Computed values

moncheite (platinum ditelluride) | r2SCAN meta-GGA | average DOS within approximately ±0.2 eV of the Fermi level 0.387 states/eV per atom
TaNb2VC2 (Cm) | SCAN | average DOS within approximately ±0.2 eV of the Fermi level 0.315 states/eV per atom